Li5AgV2S6Se2 in Cm
functional: r2SCAN
mean Ag–neighbor distance (4 nearest neighbors): 2.540 Å
mean Li–neighbor distance (4 nearest neighbors): 2.474 Å

Ba2LiAgHfS5 in P-1, #2
functional: PBEsol
mean Ag–neighbor distance (4 nearest neighbors): 2.517 Å